First-principles data

[r²SCAN] FeIr9Rh2 (P4/mmm, no. 123): Fe 3d projected DOS at the Fermi level (states/eV per Fe atom) = 0.46, Rh 4d projected DOS at the Fermi level (states/eV per Rh atom) = 0.88, Ir 5d projected DOS at the Fermi level (states/eV per Ir atom) = 0.86
[r²SCAN] Pt5Ru4V4 (I4/m, no. 87): V 3d projected DOS at the Fermi level (states/eV per V atom) = 0.94, Ru 4d projected DOS at the Fermi level (states/eV per Ru atom) = 0.85, Pt 5d projected DOS at the Fermi level (states/eV per Pt atom) = 0.35
[r2SCAN+rVV10] ordered K1.5Na0.5UTe3 (C2/m, no. 12): U 6d projected DOS at the Fermi level (states/eV per U atom) = 0.052, U 5f projected DOS at the Fermi level (states/eV per U atom) = 0.86, Te 5s projected DOS at the Fermi level (states/eV per Te atom) = 0.004, Te 5p projected DOS at the Fermi level (states/eV per Te atom) = 0.065
[r²SCAN] V6CoPt (Pm-3): V 3d projected DOS at the Fermi level (states/eV per V atom) = 0.91, Co 3d projected DOS at the Fermi level (states/eV per Co atom) = 0.74, Pt 5d projected DOS at the Fermi level (states/eV per Pt atom) = 0.24
[r²SCAN] PtRhSr (Imma, no. 74): Sr 4d projected DOS at the Fermi level (states/eV per Sr atom) = 0.11, Rh 4d projected DOS at the Fermi level (states/eV per Rh atom) = 0.90, Pt 5d projected DOS at the Fermi level (states/eV per Pt atom) = 0.38
[r²SCAN] Ca2Ir3Mn (R-3m, no. 166): Ca 3d projected DOS at the Fermi level (states/eV per Ca atom) = 0.16, Mn 3d projected DOS at the Fermi level (states/eV per Mn atom) = 0.56, Ir 5d projected DOS at the Fermi level (states/eV per Ir atom) = 1.04
[r²SCAN] Au2Cu3 (C2/m, no. 12): Cu 3d projected DOS at the Fermi level (states/eV per Cu atom) = 0.10, Au 5d projected DOS at the Fermi level (states/eV per Au atom) = 0.077
[r²SCAN] Bi2F8Rb (C2/m, no. 12): Bi 6s projected DOS at the Fermi level (states/eV per Bi atom) = 0.38, Bi 6p projected DOS at the Fermi level (states/eV per Bi atom) = 0.016, F 2p projected DOS at the Fermi level (states/eV per F atom) = 0.21
[r²SCAN] FeMo4Ta5 (P4/mmm, no. 123): Ta 5d projected DOS at the Fermi level (states/eV per Ta atom) = 0.35, Mo 4d projected DOS at the Fermi level (states/eV per Mo atom) = 0.53, Fe 3d projected DOS at the Fermi level (states/eV per Fe atom) = 0.52
[r2SCAN+rVV10] AcRb3Te6Th2 (C2/m, no. 12): Ac 6d projected DOS at the Fermi level (states/eV per Ac atom) = 1.38, Ac 5f projected DOS at the Fermi level (states/eV per Ac atom) = 0.074, Th 6d projected DOS at the Fermi level (states/eV per Th atom) = 1.60, Th 5f projected DOS at the Fermi level (states/eV per Th atom) = 0.53, Te 5s projected DOS at the Fermi level (states/eV per Te atom) = 0.004, Te 5p projected DOS at the Fermi level (states/eV per Te atom) = 0.098
[r²SCAN] S6SrY5 (C2/m, no. 12): Sr 4d projected DOS at the Fermi level (states/eV per Sr atom) = 0.31, Y 4d projected DOS at the Fermi level (states/eV per Y atom) = 0.74, S 3p projected DOS at the Fermi level (states/eV per S atom) = 0.067
[r²SCAN] Al2Ni3Y (P6/mmm, no. 191): Y 4d projected DOS at the Fermi level (states/eV per Y atom) = 0.57, Ni 3d projected DOS at the Fermi level (states/eV per Ni atom) = 0.40, Al 3p projected DOS at the Fermi level (states/eV per Al atom) = 0.36
[r²SCAN] CoIr6Zn (C2/m, no. 12): Co 3d projected DOS at the Fermi level (states/eV per Co atom) = 1.02, Ir 5d projected DOS at the Fermi level (states/eV per Ir atom) = 0.62, Zn 3d projected DOS at the Fermi level (states/eV per Zn atom) = 0.019
[r²SCAN] Al8Cr4Th (I4/mmm, no. 139): Th 6d projected DOS at the Fermi level (states/eV per Th atom) = 0.61, Th 5f projected DOS at the Fermi level (states/eV per Th atom) = 0.20, Cr 3d projected DOS at the Fermi level (states/eV per Cr atom) = 0.48, Al 3p projected DOS at the Fermi level (states/eV per Al atom) = 0.15
[r²SCAN] Ti3Ni2Pd2As4 (Pm): Ti 3d projected DOS at the Fermi level (states/eV per Ti atom) = 0.43, Ni 3d projected DOS at the Fermi level (states/eV per Ni atom) = 0.18, Pd 4d projected DOS at the Fermi level (states/eV per Pd atom) = 0.094, As 4s projected DOS at the Fermi level (states/eV per As atom) = 0.004, As 4p projected DOS at the Fermi level (states/eV per As atom) = 0.073
[r²SCAN] Au6Ca (C2/c, no. 15): Ca 3d projected DOS at the Fermi level (states/eV per Ca atom) = 0.24, Au 5d projected DOS at the Fermi level (states/eV per Au atom) = 0.075
[r²SCAN] Nb6AuIn (Pm-3): Nb 4d projected DOS at the Fermi level (states/eV per Nb atom) = 1.69, Au 5d projected DOS at the Fermi level (states/eV per Au atom) = 0.39, In 5s projected DOS at the Fermi level (states/eV per In atom) = 0.052, In 5p projected DOS at the Fermi level (states/eV per In atom) = 0.34
[r2SCAN+rVV10] Au2RuCl6 (C2/c): Au 5d projected DOS at the Fermi level (states/eV per Au atom) = 0.29, Ru 4d projected DOS at the Fermi level (states/eV per Ru atom) = 1.00, Cl 3p projected DOS at the Fermi level (states/eV per Cl atom) = 0.16
[r²SCAN] MnRh6Zn5 (Cmmm, no. 65): Mn 3d projected DOS at the Fermi level (states/eV per Mn atom) = 0.60, Rh 4d projected DOS at the Fermi level (states/eV per Rh atom) = 0.78, Zn 3d projected DOS at the Fermi level (states/eV per Zn atom) = 0.022
[r²SCAN] CuGe3La3 (Imm2, no. 44): La 5d projected DOS at the Fermi level (states/eV per La atom) = 0.72, La 4f projected DOS at the Fermi level (states/eV per La atom) = 0.062, Cu 3d projected DOS at the Fermi level (states/eV per Cu atom) = 0.081, Ge 4s projected DOS at the Fermi level (states/eV per Ge atom) = 0.018, Ge 4p projected DOS at the Fermi level (states/eV per Ge atom) = 0.17
[r2SCAN+rVV10] Ag2Br8PbPd (P2/m, no. 10): Ag 4d projected DOS at the Fermi level (states/eV per Ag atom) = 0.30, Pb 6s projected DOS at the Fermi level (states/eV per Pb atom) = 0.19, Pb 6p projected DOS at the Fermi level (states/eV per Pb atom) = 0.015, Pd 4d projected DOS at the Fermi level (states/eV per Pd atom) = 0.26, Br 4p projected DOS at the Fermi level (states/eV per Br atom) = 0.34
[r²SCAN] Pt5Sr2Zn5 (Pmmm, no. 47): Sr 4d projected DOS at the Fermi level (states/eV per Sr atom) = 0.38, Pt 5d projected DOS at the Fermi level (states/eV per Pt atom) = 0.20, Zn 3d projected DOS at the Fermi level (states/eV per Zn atom) = 0.010
[r²SCAN] Al2Au5Pd5 (C2/m, no. 12): Pd 4d projected DOS at the Fermi level (states/eV per Pd atom) = 0.29, Au 5d projected DOS at the Fermi level (states/eV per Au atom) = 0.11, Al 3p projected DOS at the Fermi level (states/eV per Al atom) = 0.37
[r²SCAN] La3Ni2Sn7 (Cmmm, no. 65): La 5d projected DOS at the Fermi level (states/eV per La atom) = 0.36, La 4f projected DOS at the Fermi level (states/eV per La atom) = 0.091, Ni 3d projected DOS at the Fermi level (states/eV per Ni atom) = 0.32, Sn 5s projected DOS at the Fermi level (states/eV per Sn atom) = 0.049, Sn 5p projected DOS at the Fermi level (states/eV per Sn atom) = 0.23
[r²SCAN] Y5Cu2Ag (I4/mcm): Y 4d projected DOS at the Fermi level (states/eV per Y atom) = 1.20, Cu 3d projected DOS at the Fermi level (states/eV per Cu atom) = 0.078, Ag 4d projected DOS at the Fermi level (states/eV per Ag atom) = 0.063
[r²SCAN] Al2Pt3 (I4/mmm, no. 139): Pt 5d projected DOS at the Fermi level (states/eV per Pt atom) = 0.28, Al 3p projected DOS at the Fermi level (states/eV per Al atom) = 0.21
[r²SCAN] LaPt2Ga (P63/mmc): La 5d projected DOS at the Fermi level (states/eV per La atom) = 0.47, La 4f projected DOS at the Fermi level (states/eV per La atom) = 0.076, Pt 5d projected DOS at the Fermi level (states/eV per Pt atom) = 0.16, Ga 4s projected DOS at the Fermi level (states/eV per Ga atom) = 0.053, Ga 4p projected DOS at the Fermi level (states/eV per Ga atom) = 0.52
[r²SCAN] TiCrGeC (P-3m1): Ti 3d projected DOS at the Fermi level (states/eV per Ti atom) = 0.61, Cr 3d projected DOS at the Fermi level (states/eV per Cr atom) = 0.59, Ge 4s projected DOS at the Fermi level (states/eV per Ge atom) = 0.012, Ge 4p projected DOS at the Fermi level (states/eV per Ge atom) = 0.19, C 2p projected DOS at the Fermi level (states/eV per C atom) = 0.039
[r²SCAN] AuSb2Sc6 (P-62m, no. 189): Sc 3d projected DOS at the Fermi level (states/eV per Sc atom) = 0.81, Au 5d projected DOS at the Fermi level (states/eV per Au atom) = 0.072, Sb 5s projected DOS at the Fermi level (states/eV per Sb atom) = 0.007, Sb 5p projected DOS at the Fermi level (states/eV per Sb atom) = 0.054
[r²SCAN] Mg2PdAl (P63/mmc): Pd 4d projected DOS at the Fermi level (states/eV per Pd atom) = 0.10, Al 3p projected DOS at the Fermi level (states/eV per Al atom) = 0.64
[r²SCAN] Ca6NOSb2 (Fm-3m, no. 225): Ca 3d projected DOS at the Fermi level (states/eV per Ca atom) = 0.29, Sb 5s projected DOS at the Fermi level (states/eV per Sb atom) = 0.009, Sb 5p projected DOS at the Fermi level (states/eV per Sb atom) = 0.035, O 2p projected DOS at the Fermi level (states/eV per O atom) = 0.003, N 2p projected DOS at the Fermi level (states/eV per N atom) = 0.004
[r²SCAN] Ir2Y5Zn (I4/mcm, no. 140): Y 4d projected DOS at the Fermi level (states/eV per Y atom) = 0.79, Ir 5d projected DOS at the Fermi level (states/eV per Ir atom) = 0.22, Zn 3d projected DOS at the Fermi level (states/eV per Zn atom) = 0.009